We ran r2SCAN+rVV10 on a surface Rh atom (bonded to 9 Rh, and to Cl of the adsorbate; 0.1 Å above the adsorbate-free surface's top heavy atom) beside intact adsorbed SiMe3Cl on bare Rh(111) (coverage 1.01 per nm²) (remark: at best metastable, as a reacted form is lower) and found that its minimum bond distance r_min(Rh–Rh) is 2.69 angstrom, its length of the longest rhodium–rhodium bond is 2.71 angstrom and its d(Rh–Cl_ads) is 2.49 angstrom.